Simulation summary

compound & symmetry & case & functional & remark & interaction energy of the pair (negative for attraction) [eV] \\
\hline
Y25Sb5Se18Cl2 & P1 & far pair & PET-MAD-S 1.6 (machine-learned potential) & - & -0.216 \\
Mg9CdAu6 & P-31m & far pair & PET-OMAD-S (machine-learned potential) & - & -0.002 \\
In4Al7GeP12 & P1 & close pair & PBEsol & doubtful: the reference from which the result counts may be unsound & -0.244 \\
Sr4Sn2PO7 & Cm & middle pair & SCAN0 & doubtful: it includes the strain energy of another functional's geometry & -4.548 \\